MgNiP2O7 (No. 5), S_O center (site 1 of 4), site fraction 1/21 | GAM | net spin moment of the cell 6 μB | largest spin moment on one atom 1.630 μB